Computed values

vacancy of S beside a vacancy of S across the layer in free-standing monolayer GeS (puckered) / rev-vdW-DF2 (remark: its spin or shape changed in this method; such values missed their lab check) / (+1/0) CTL above the VBM: 0.15 eV / (+1/0) CTL below the CBM: 1.50 eV / charge-state transition energy E(+1/0) on the absolute vacuum scale: -5.00 eV
SiCl adsorbed on Si-terminated C49-TiSi2(021) (axes a < c < b) / rev-vdW-DF2 / net atoms-in-molecules (AIM) charge of the adsorbate: -0.27 e / Δφ on adsorption at 1.36 nm² per adsorbate: 0.06 eV / maximum harmonic vibrational wavenumber of the adsorbate: 504 cm⁻¹